Task: estimate the rev-vdW-DF2 result for the reaction Ru(C6H6)(chd)* → Ru(chd)* + C6H6* on Al-terminated RuAl(100) precovered with 14.9 Al per nm² (1.61 nm² cell, chd: 1,3-cyclohexadiene) (remark: the barrier may be too high, as the path starts above the reactants' lowest state; the layer is metastable; DFT didn't follow the whole path).
Answer: d_TS(Ru-C), breaking bond 2.09 Å, magnitude of the TS imaginary frequency with the slab atoms held fixed 26 cm^-1, net Bader charge of the adsorbate at the transition state -1.27 e and ZPE correction to the forward barrier -0.10 eV

Q: What does rev-vdW-DF2 give for the reaction Ru(PhEt)(chd)* → Ru(chd)* + PhEt* on Ru(10-15) precovered with 5.9 NH per nm² (1.69 nm² cell, PhEt: ethylbenzene, chd: 1,3-cyclohexadiene) (remark: the layer rearranges into a higher form than its reference, and a lower one may exist; the search may have missed a lower arrangement of the layer)?
A: The d_TS(Ru-C), breaking bond is 3.29 Å, the magnitude of the TS imaginary frequency with the slab atoms held fixed is 13 cm^-1, the net Bader charge of the adsorbate at the transition state is -0.74 e and the ZPE correction to the forward barrier is -0.01 eV.